Computed values

1. In4SbS8 [F-43m, #216]: r2SCAN+rVV10 V/N 24.1 Å³ per atom
2. Hf2MoPd [Fm-3m, #225]: DFT-r2SCAN V/N 17.8 Å³ per atom